Computed values

Calculations on YZnMgSi2 (Pmmm) with HSE12 (remark: doubtful: the cell and its end members may not have kept one structure) yield a mixing energy relative to Mg2YSi2 and Zn2YSi2 in the P4/mmm structure of -11.74 meV atom⁻¹.

Calculations on Y2Zn3MgSi4 (Fmmm) with DFT-PBEsol (remark: doubtful: the cell and its end members may not have kept one structure) yield a mixing energy relative to Mg2YSi2 and Zn2YSi2 in the P4/mmm structure of 0.819 meV atom⁻¹.